First-principles data

h-BN (space group P6₃/mmc, hexagonal), (N_B + B_N) complex, at the measured lattice, charge -1, spin 1/2, about C1 symmetry, nucleus: B with 3 N at 1.41 to 1.43 Å, 2.37 Å from the atom with the most spin by PBEsol on HSE06 geometries (remark: this charge is never the stable one) -> isotropic component of the boron-11 hyperfine interaction 1.70 MHz, b(¹¹B) (A∥ = a + 2b) 2.04 MHz, C_Q(¹¹B) 3.46 MHz, atomic spin population (Voronoi partitioning) 0.033 electrons